DFT results

1. thermal ALD of Mo on Mo(110) using Mo(PhMe)2 followed by H2, doses: 10 Pa for 2 s then 100 Pa for 10 s, with 5 s purges: a mean-field microkinetic model on r2SCAN+rVV10//rev-vdW-DF2 (worse than guessing on published processes) (remark: this model missed its lab check; the model has no sink for the precursor's carbon, so any that stays limits growth; no growth of Mo, with solid MoC favoured; that may be false, as this functional puts deposition too far uphill; the lack of growth may be false, as a ligand can't leave in the model) net Mo growth per cycle at 100 °C 0.00 atoms/nm²
2. thermal ALD of MoSi2 on Si-terminated tetragonal MoSi2(112) from MoBr4, then SiHCl3, then H2, doses: 10 Pa for 2 s then 100 Pa for 10 s then 100 Pa for 10 s, with 5 s purges: a mean-field microkinetic model on rev-vdW-DF2 (worse than guessing on published processes) (remark: this model missed its lab check; growth from the precursor alone may be false; no growth of MoSi2, with solid MoBr2 favoured; that may be false, as this functional puts deposition too far uphill) net Mo growth per cycle at 100 °C 0.00 atoms/nm², net Si growth per cycle at 100 °C 0.00 atoms/nm²